Simulation summary

compound, space group, functional, density [g/cm3], mean nearest-neighbor separation [angstrom], lattice constant a [angstrom], unit-cell parameter c [angstrom], average distance from the Be site to its 4 nearest neighbors [angstrom]
Be2 Cd3 S5, R3m, DFT (PBE), 4.044, 2.290, 3.870, 48.96, 2.252